ωB97M-V/SMD//B3LYP-D4 gives the SiO2 cluster model SiF3-OSiH3 in the intermediate state of its Si–O bond-breaking reaction with OH⁻ in water (1 further explicit water, etchant at 1 mol/L, associative path; at this point: adduct) a Wiberg bond index of the Si–O bond to the leaving group of 0.65, a central Si atomic charge (IAO) of 2.00 e and a charge of the departing O atom in the intrinsic atomic orbital basis of -1.01 e. harmonic transition-state theory on r²SCAN+rVV10//rev-vdW-DF2 predicts that SiFN(CH3)2* dissociation to N(CH3)2* and SiF* on the mixed Ni/Si termination of NiSi(010) (b < a < c setting) (remark: the same calculation in rev-vdW-DF2 missed its lab check on barriers) has a log10 of the rate constant of the forward reaction in s⁻¹ at 200 °C of 10.0, a log10 of the rate constant of the forward reaction in s⁻¹ at 300 °C of 10.6, a log10 of the rate constant of the forward reaction in s⁻¹ at 400 °C of 11.0 and a 300 °C reverse rate constant per site at unit coverages, log10(k/s⁻¹) of 11.7. r²SCAN ΔSCF on r²SCAN+rVV10 geometries gives a surface In atom (bonded to 3 P, and to Cl of the adsorbate; 0.2 Å below the adsorbate-free surface's top heavy atom) beside reacted SiH2Cl2 (split into ClH2Si (on P) and Cl (on In)) on pristine InP(110) (adsorption density 0.68 nm⁻²) (remark: its lab check passed, but had no case like this; other products may be lower) a ΔBE(In 3d5/2) vs. the substrate peak of 0.08 eV, an In 3d5/2 core-level shift excluding final-state screening, relative to the same line of the substrate of -0.23 eV and a final-state (screening) contribution to the In 3d5/2 binding energy shift from the substrate line of 0.31 eV. LAK on r²SCAN+rVV10 geometries predicts that γ-InSe (R3m) with 6.25 at.% of the In sublattice occupied by Cd (1.1×10^21 cm^-3) (layered bulk, q = 0 dopants in a periodic supercell, site adjacent to 3 Se and 1 In on the −z side of its layer, cell fixed at the host r2SCAN+rVV10 lattice, dopant site 3m, spin-orbit coupling not included) (remark: the same calculation in HSE06 missed its lab check; another form is close in energy, and other methods may prefer it) has a computed change in E_g on adding as many holes to the undoped host in jellium of 0.022 eV, a blue shift of the absorption edge of the undoped host at the same hole concentration in jellium of 0.899 eV, a m*_opt (undoped host + jellium, same hole concentration) of 0.680 m_e and an unscreened ħω_p (undoped host, same hole concentration in jellium) of 1.47 eV. PBEsol predicts that the non-close-packed step running along [11-2] on the (111) surface of NiSi2 (fluorite lattice, no reconstruction, one-layer step on terraces that end in a whole Si-Ni-Si layer, (375) vicinal cut with 9.5 Å wide terraces, next-to-lowest-energy edge termination in PBEsol at mid chemical potentials whose lowest-coordinated atom is Si with 5 neighbours, stoichiometric edge, for the one Si atom having 8 neighbours within 2.80 Å) has a z − z_bulk (z along the outward normal of the vicinal surface) of 0.19 Å and an average bond length change relative to bulk of 1.6 %. HSE06 on r²SCAN geometries gives an O atom (bonded to 1 In and 3 Zn; 1.83 Å from the defect) at interstitial H (charge +1; as a hydroxyl; nearest metals Zn at 2.5 Å, Zn at 2.6 Å, Zn at 2.6 Å, In at 2.6 Å and In at 2.8 Å) in a-In-Zn-O (cation ratio In:Zn = 1:1) (remark: such values missed their lab check; a learned potential made the glass) a C_Q(¹⁷O) of -3.26 MHz. LAK on r²SCAN geometries predicts that heavily doped GaP (F-43m) with 1.56% substitution of P by C ([C] = 3.9×10²⁰ cm⁻³) (neutral dopants on a regular lattice, r2SCAN cell of the dopant-free crystal, SOC off) (remark: not checked against measurements) has a valence band maximum relative to the Fermi level of 0.128 eV and a distance of the Fermi level below the bottom of the conduction band of 2.376 eV. HSE06 on r²SCAN geometries gives an In atom (bonded to 5 O; 2.60 Å from the defect) at two interstitial H from a split H2 (charge 0; as one H on metal and a hydroxyl; the metals nearest to either H are Zn at 1.7 Å, Zn at 1.8 Å, Zn at 2.2 Å, In at 2.6 Å and In at 2.8 Å) in amorphous phase of In-Ga-Zn-O with 2:1:3 cation stoichiometry (remark: such values missed their lab check, which had only other elements; a learned potential made the glass; the sign means little, as η is near 1) a ¹¹⁵In NQCC (C_Q) of -209 MHz.